Simulation summary

PBEsol on r2SCAN+rVV10 geometries predicts that a freestanding nanosheet of polar Pmn2_1-phase HfO₂ with (010) faces and 4 cation layers (indices in the a, b, c = 3.4, 5.1, 3.8 Å setting, adsorbate-free) (remark: not checked against measurements) has a surface energy γ (mean of both faces) of 0.99 J m⁻², an energy with respect to the bulk monoclinic (P21/c) phase of 513.1 meV per cation, a bulk energy difference ΔE, parent phase minus monoclinic (P21/c) phase of 115.1 meV per cation and a magnitude of the vacuum potential step across the slab of 0.00 eV.